Simulation summary

Q: What does SOGGA11 give for Hf₂MoSiC₄ (P3m1) (P3m1 order with 10% unlike pairs) (remark: doubtful: it includes the strain energy of another functional's geometry)?
A: The energy relative to the P3m1 order with 40% unlike pairs is 2.459 meV/atom.

Q: What does BEEF-vdW give for TaNb2SiC4 (P3m1) (P3m1 order with 10% unlike pairs) (remark: doubtful: it includes the strain energy of another functional's geometry)?
A: The energy relative to the P3m1 order with 40% unlike pairs is 1.170 meV/atom.

Q: What does AM05 give for ZrMoSi₂C₄ (P3m1) (P3m1 order with 10% unlike pairs) (remark: doubtful: it includes the strain energy of another functional's geometry)?
A: The energy relative to the P3m1 order with 40% unlike pairs is -101.6 meV/atom.

Task: estimate the mBEEF result for NbMoSi₂C₄ (P3m1) (P3m1 order with 20% unlike pairs) (remark: doubtful: it includes the strain energy of another functional's geometry).
Answer: energy relative to the P3m1 order with 40% unlike pairs -95.51 meV/atom

Q: What does optB88-vdW give for Ga4N2PAs (P3m1) (P3m1 order with 20% unlike pairs) (remark: doubtful: it includes the strain energy of another functional's geometry)?
A: The energy relative to the P3m1 order with 40% unlike pairs is -18.67 meV/atom.

Task: estimate the PBEsol result for Ta₂TiSiC₄ (P3m1) (P3m1 order with 10% unlike pairs).
Answer: energy relative to the P3m1 order with 40% unlike pairs 5.786 meV/atom